Simulation summary

the Sn(OH)3-OIn(OH)2(H2O) cluster (model of an In-, Ga-, Zn- or Sn-based oxide such as IGZO or ITO) undergoing Sn-O bond cleavage by H3PO4 in aqueous solution (3 further explicit waters, etchant at 1 mol/L, a path on which the metal first binds the new group) was studied in B3LYP-D4/C-PCM (remark: this method missed its lab check; the metal has fewer neighbors than in many solids, so may react far more easily than its film; the metal may hold too few waters; ωB97M-V's barriers on metals are below measured ones; forms with a further bridge, which can be much lower, were left out), where its Gibbs energy rise at 25 °C (between the two points that set ωB97M-V's barrier) equals 58.7 kJ/mol.

ZrSSe/SnSe2 heterobilayer (top/bottom) in AbC/AcB stacking, upper layer Se-Zr-S bottom to top (sites lettered from the bottom, anions in capitals, strained to a common lattice) was studied in r²SCAN+rVV10 (remark: not checked against measurements), where its valence band maximum relative to the vacuum above (at 0.24 of the way from Γ to M) equals -6.116 eV, its share of the valence band maximum on layer 1 from the bottom equals 99 %, its share of the valence band maximum on layer 2 from the bottom equals 1 %, its conduction band minimum relative to the vacuum above (at M) equals -5.156 eV, its share of the conduction band minimum on layer 1 from the bottom equals 37 % and its share of the conduction band minimum on layer 2 from the bottom equals 63 %.

Within r²SCAN, a pair of Cu atoms, each substituting for Ru, in Ru (elemental ruthenium) [P63/mmc, No. 194] (96-site supercell, 4.31 Å apart, on lattice sites 4.27 Å apart, sharing 3 host neighbours) is found to have a change in the relaxation volume on pairing of -0.1 Å³, a largest displacement of a host atom of 0.05 Å, a Bader charge of Cu of 0.06 e, a shortest Cu-Ru distance of 2.63 Å and a displacement of Cu off the lattice site of 0.02 Å.

Within HSE06, a single indium vacancy near the interface of fully strained In0.5Ga0.5As on (001)-oriented InP (2.2 Å into the In0.5Ga0.5As from interface 1, at a site bonded to 4 As) (remark: one site in one model; one charge is only metastable; a nearby site is lower; a lower state of another sort isn't counted; this method missed its lab check) is found to have a vertical level above valence band of In0.5Ga0.5As (charge -2 to -3) of 0.69 eV, a relaxation energy after the vertical transition (charge -2 to -3) of 0.14 eV, a vertical level above valence band of In0.5Ga0.5As (charge -3 to -2) of 0.45 eV, a relaxation energy after the vertical transition (charge -3 to -2) of 0.10 eV and a mass-weighted displacement ΔQ between the charge states (-2/-3) of 2.4 amu^½ Å.

CdCl2 on HfSe2 (antiparallel heterobilayer, AbC BaC stacking) (sites lettered from the bottom, anions in capitals, strained to a common lattice) was studied in HSE06-D3(BJ) on r²SCAN+rVV10 geometries (remark: not checked against measurements), where its electrostatic potential step (vacuum above minus below) equals 34.1 mV.

One impact of a neutral 25 eV Ar atom on reconstructed bare monoclinic HfO2(001) (incident along the normal, aimed at a point 0.1 Å from the highest Hf atom, on a line that passes 1.72 Å from O at the top and 0.10 Å from Hf 0.9 Å below the top, slab at 0 K) was studied in r²SCAN molecular dynamics (remark: not checked against measurements; one trajectory, not a mean), where its number of the slab's bonds left broken equals 0.00.

An O atom (neighbours Ga at 1.85 Å (which has 4 O), Ga at 1.86 Å (4 O), Zn at 2.10 Å (3 O); 3.36 Å from the defect) at an O vacancy (charge 0; the missing O was bonded to 2 Ga and 1 Zn; nearest metals Ga at 1.6 Å, Zn at 1.7 Å, Ga at 2.8 Å, Zn at 3.0 Å and Ga at 3.2 Å) in amorphous Ga-Zn-O with Ga:Zn = 1:1 was studied in LAK ΔSCF on r²SCAN geometries (remark: not checked against measurements; a learned potential made the glass), where its core-level O 1s binding-energy shift (relative to its element's mean in the defect-free film) equals -0.44 eV.

a 5-atom Re cluster on Cu(100) (lowest form found, unreacted with the surface) was studied in r²SCAN+rVV10 (remark: this method missed its lab check), where its binding energy per atom against isolated adatoms (positive if bound) equals 2.18 eV, its energy to detach one atom as an isolated adatom equals 2.13 eV, its energy per atom relative to the bulk metal equals 2.21 eV, its binding energy per atom against free atoms (positive if bound) equals 5.75 eV and its energy to split into adsorbed clusters of 3 and 2 atoms equals 3.82 eV.

Within r²SCAN + Landauer transport, Mg at the Σ5 (310)[001] symmetric tilt grain boundary in fcc Rh (substituting for Rh, 4.38 solute atoms per nm²) (remark: this method missed its lab check on pure metals' clean boundaries; the solute changed the boundary's structure; may not be converged) is found to have a specific resistance added to the clean boundary's of 0.023 fΩ m², a specific resistance of 0.547 fΩ m², a mean electron reflection probability of 56.4 % and a Landauer conductance per area of 1.031 ×10¹⁵ S/m².

Within ωB97M-V/C-PCM//B3LYP-D4, the aqueous cleavage of the Sn-O bond of SnF3-OSi(OH)3 (a cluster model of a silicate of Sn) by acid hydrolysis with H3O⁺ (3 further explicit waters, etchant at 1 mol/L, hydrolysis) (remark: this method missed its lab check; the change with temperature is unreliable; the metal has fewer neighbors than in many solids, so may react far more easily than its film; the metal may hold too few waters; ωB97M-V's barriers on metals are below measured ones; forms with a further bridge, which can be much lower, were left out) is found to have a log10 of the Eyring rate per bond in s⁻¹ (80 °C, 1 mol/L of etchant) of 6.7 and a log10 of the Eyring rate per bond in s⁻¹ (160 °C, 1 mol/L of etchant) of 8.0.

the (50-53) twin boundary in WC-type TaN was studied in GGA-PBEsol (remark: not checked against measurements; a lower structure may exist), where its grain boundary energy equals 2.727 J/m².

Interstitial K in alpha-AlF3 [R-3c] was studied in DD-RSH-CAM (remark: a lower state may be missing; this method missed its lab check on levels), where its emission width at 300 K (hole capture at charge 0) equals 1.19 eV.

Within optB88-vdW//rev-vdW-DF2, chd adsorbed on Mo(110) precovered with 1.7 PhEt per nm² (1.75 nm² cell, PhEt: ethylbenzene, chd: 1,3-cyclohexadiene) (remark: the same calculation in rev-vdW-DF2 missed its lab check on clean surfaces; the search may have missed a lower arrangement of the layer) is found to have an adsorption energy (negative if bound) of -2.12 eV.

The Zr_Si–V_O pair in α-quartz silicon(IV) oxide [P3221, No. 154] (net spin 0 μB at charge +2 and 1 μB at charge +1, in a metastable form at charge +2) was studied in HISS (remark: one charge is never the lowest (negative U)), where its mass-weighted displacement ΔQ between the charge states (+2/+1) equals 9.04 amu^½ Å and its largest displacement of an atom between the charge states (+2/+1) equals 1.17 Å.

Within r²SCAN, one impact of a neutral 25 eV Ar atom on hydroxylated α-Al2O3(0001) with 15.3 bridging OH per nm² (incident along the normal, on a line that passes 1.44 Å from H 0.8 Å above the top and 0.95 Å from O at the top, slab at 0 K, at the moment of the greatest force on the projectile) (remark: not checked against measurements; one trajectory, not a mean) is found to have a potential energy (relative to the slab at rest and the projectile far away) of 7.36 eV.

Within a mean-field microkinetic model on optB88-vdW//rev-vdW-DF2 (worse than guessing on published processes), thermal atomic layer deposition of NiAl from sequential pulses of allyl(cyclopentadienyl)nickel(II) and Al(CH3)3 on the Al-terminated NiAl(100) surface (doses: 10 Pa for 2 s then 100 Pa for 10 s, with 5 s purges) (remark: this model missed its lab check; growth from the precursor alone may be false; the precursor already loosens a ligand as it lands; the model has no sink for the precursor's carbon, so any that stays limits growth; saturation is unsure, as dense layers rebuild the surface; no growth of NiAl, with solid C favoured; that may be false, as this functional puts deposition too far uphill) is found to have a net Al growth per cycle (100 °C) of 0.00 atoms/nm², a net Ni growth per cycle (100 °C) of 0.00 atoms/nm², a net Al growth per cycle (200 °C) of 0.018 atoms/nm² and a net Ni growth per cycle (200 °C) of 0.017 atoms/nm².

The Li_Ga–S_N pair in GaN (gallium mononitride) (charge +1, spin 1, about Cs symmetry, nucleus: S with 3 Ga at 2.26 to 2.29 Å and 1 Li at 2.29 Å, part of the defect, 3.13 Å from the atom with the most spin) was studied in PBEsol on HSE06 geometries (remark: the isotropic part lacks core polarization), where its isotropic ³³S hyperfine coupling a equals 9.96 MHz and its axial ³³S hyperfine coupling b (A∥ = a + 2b) equals 2.74 MHz.

The Y_Ga defect in GaSb (gallium(III) antimonide) (neutral, Y relaxed off the site, like an interstitial beside a vacancy, 1e20 defects/cm³) was studied in r²SCAN + T-matrix and Boltzmann transport (remark: this method missed its lab check), where its mean phonon-defect scattering rate from the mass change alone (0.5 THz) equals 0.0015 ns⁻¹, its mean phonon-defect scattering rate from the mass change alone (1 THz) equals 0.038 ns⁻¹, its mean phonon-defect scattering rate from the mass change alone (1.5 THz) equals 0.75 ns⁻¹, its mean phonon-defect scattering rate from the mass change alone (2 THz) equals 1.5 ns⁻¹ and its mean phonon-defect scattering rate from the mass change alone (3 THz) equals 0.17 ns⁻¹.

the reaction Al(N(CH3)2)3* → Al(N(CH3)2)2* + N(CH3)2* on Al-terminated θ-CuAl2(001) precovered with 2.2 dmap per nm² (1.83 nm² cell, dmap: 1-dimethylamino-2-propoxide) was studied in harmonic transition-state theory on rev-vdW-DF2 (remark: this method missed its lab check on clean surfaces' barriers; the surface itself rearranges; the layer rearranges into a higher form than its reference, and a lower one may exist; any barrier to entering the layer is left out; may be too fast, as any rise to the separated fragments isn't counted), where its log10 of the reaction probability per collision from the gas (300 °C, if the layer doesn't block it) equals -7.4.

Within GGA-PBEsol, scandium at the coincidence-lattice interface of molybdenum (110) with the aluminum-terminated (0001) face of α-phase Al2O3 (one solute atom per 0.77 nm², matched at 11:4 surface cells, rotated by 7.1°, Al2O3 strained by 2.4% and -3.9%) (remark: not checked against measurements; an idealized interface, with no sites tried inside the Al2O3; the cell's two interfaces act on each other across the thin layer) is found to have a segregation energy from a substitutional site in bulk Mo (negative if bound) (most stable site) of -2.44 eV.

Within r²SCAN+rVV10, a Ta atom (bonded to 5 N, and to O of the surface) of intact adsorbed Ta(NMe2)5 on hydroxylated m-ZrO2(-111) at a bridging OH coverage of 4.5 nm⁻² (coverage 0.75 per nm²) (remark: at best metastable, as a reacted form is lower; a bond of the surface opens) is found to have a shortest bond length Ta-N of 2.01 Å, a longest bond length Ta-N of 2.13 Å, a bond length Ta-O (to the surface) of 2.19 Å and a height above the adsorbate-free surface's top heavy atom of 2.9 Å.

The etch step (*N)2(*NH)SiF + HF(g) + NH3(g) → (*N)2SiF2···*NH2 + NH3(g) (HF adding across the Si-N back bond (to *NH), with NH3 as the proton's relay) on amorphous Si3N4 surface with 4.3 F/nm² and 4.3 NH/nm² (at the Si that starts bonded to F at 1.59, N at 1.69, N at 1.80 and N at 1.84 Å, 1.16 nm² cell) was studied in r²SCAN+rVV10 (remark: one patch of a glass that a learned potential made; one site of one small amorphous model; other bonds change too; the surface is metastable, as it has a lower form), where its zero-point correction to the activation barrier (from the adsorbed state) equals 0.01 eV and its zero-point correction to the transition-state energy (relative to the separated reactants) equals 0.18 eV.

Within RPBE on rescaled rev-vdW-DF2 geometries, a single Pd-for-Co substitution 4.3 Å under the mixed Co–Si termination of CoSi(100) (remark: the same calculation in rev-vdW-DF2 missed its lab check on pure metals; the clean slab may be magnetic) is found to have a substitution energy (Pd taken from solid Pd, Co returned to ferromagnetic solid Co) of 0.71 eV.

Within r²SCAN+rVV10, a (001) superlattice of perovskite SrTiO3 and CaTiO3 (1 and 3 cation planes in turn, stress-free, space group Pmc21) (remark: not checked against measurements) is found to have a mean bond length of Sr of 2.648 Å, a shortest bond of Sr of 2.477 Å, an effective coordination number of Sr of 9.7, a largest displacement of Sr from its ideal site of 0.08 Å, a mean bond length of Ca of 2.492 Å and a shortest bond of Ca of 2.354 Å.

a near-interfacial O atom occupying one C site in a stack of SiO2 on the polar planes of 4H-SiC (3.6 Å into the 4H-SiC from interface 2, the C face, (000-1), of 4H-SiC against SiO2, at a site bonded to 4 Si) was studied in HISS (remark: one site in one model; a metastable level in HSE06; the same calculation in HSE06 missed its lab check), where its transition level above valence band of 4H-SiC (+2/+1) equals 1.93 eV and its transition level above valence band of 4H-SiC (+1/0) equals 1.62 eV.

Within HSE06-D3(BJ)//r²SCAN+rVV10 with a ωB97M-V cluster correction, the etch step (*C)3Si(OH) + H2O(g) → (*C)2Si(OH)2 + *CH (H2O breaking the Si-C back bond) on (0001) face of 4H-SiC with one hydrogen atom bonded to every surface silicon atom (0.98 nm² cell) (remark: not checked against measurements; on the hexagonally stacked one of this polytype's two terraces) is found to have an adsorption energy before reaction (negative if bound) of -0.34 eV and a reaction energy (from the separated reactants to the product) of 1.36 eV.

the reaction of Al(NH2)F2 with NH3 to form Al(NH2)2F and HF in the gas phase was studied in collision-limit rate theory on ωB97M-V//ωB97X-D3(BJ) (remark: this method missed its lab check on rates; no saddle was found, and the real rate may be far lower; the pair may be trapped as a complex), where its log10 of an upper bound on the rate constant in cm³ molecule⁻¹ s⁻¹ (100 °C, high-pressure limit) equals -22.0, its log10 of an upper bound on the rate constant in cm³ molecule⁻¹ s⁻¹ (200 °C, high-pressure limit) equals -19.3, its log10 of an upper bound on the rate constant in cm³ molecule⁻¹ s⁻¹ (300 °C, high-pressure limit) equals -17.4 and its log10 of an upper bound on the rate constant in cm³ molecule⁻¹ s⁻¹ (400 °C, high-pressure limit) equals -16.1.

The reaction Si-O + H2S → Si-SH + H-O of one molecule with one Si-O bond in organosilicate glass (SiCOH) with one methyl group to each Si (modelled as Si22C22O33H66) (at one 1.63 Å bond picked for a low transition state, with the attacked Si bonded to 3 O and 1 C, and the leaving O to 2 Si at an angle of 132° to the bond) was studied in r²SCAN+rVV10 (remark: this method missed its lab check on reaction energies; the glass is a bond-switching model), where its free energy of reaction (each gas at 1 bar, 25 °C) equals 1.22 eV, its free energy of reaction (each gas at 1 bar, 400 °C) equals 1.81 eV and its free energy of reaction (each gas at 1 bar, 900 °C) equals 2.56 eV.

A Cl atom (in AlCl2; bonded to Al; accepting an H bond from O; one of 2 alike) of the adsorbed product of the step O-H* + AlCl3 → O-AlCl2* + HCl on hydroxylated (001) surface of anatase TiO2 with 4.7 terminal OH groups per nm² (coverage 0.78 per nm²) was studied in PBEsol ΔSCF on r²SCAN+rVV10 geometries (remark: its lab check passed, but had no case like this; the real surface's full reconstruction is left out; the product may have lower forms), where its core-level Cl 2p3/2 binding energy (from the vacuum level of the adsorbate-free surface, calibrated to one measured line) equals 204.46 eV.

Within r²SCAN with HSE06 band edges, the As_O defect in orthorhombic lead(II) zirconate (on the 4e site with 2 Zr + 2 Pb neighbours at a mean 2.33 Å, in the growth that favours it most, with chemical potentials relative to the elements of -0.07 eV for As and -2.35 eV for O) (remark: not checked against measurements) is found to have a formation energy with Fermi level at valence band top (charge -1) of 6.71 eV.

Within PBEsol on HSE06 geometries, the Pd_Ga defect in β-gallium sesquioxide (charge -1, spin 1, on the Ga site with 6 O at a mean 2.00 Å, about Cs symmetry, nucleus: Ga with 4 O at 1.79 to 1.87 Å, 3.4 Å from the atom with the most spin, mean of 2 alike) (remark: the isotropic part lacks core polarization) is found to have an isotropic ⁶⁹Ga hyperfine coupling a of 9.03 MHz and an axial ⁶⁹Ga hyperfine coupling b (A∥ = a + 2b) of 1.34 MHz.

solid-phase SbBr3 (molecular crystal, space group Pnma, 4 formula units per primitive cell) was studied in rev-vdW-DF2 (remark: this method missed its lab check on differences between like compounds; melting and decomposition are ignored; the crystal's vibrations may need more k-points; this functional's sublimation energies depend on the pseudopotentials), where its log10 of the vapor pressure in Pa (25 °C) equals -0.6, its log10 of the vapor pressure in Pa (50 °C) equals 0.5, its log10 of the vapor pressure in Pa (100 °C) equals 2.3, its log10 of the vapor pressure in Pa (150 °C) equals 3.7 and its sublimation temperature at a vapor pressure of 1 Torr equals 367 K.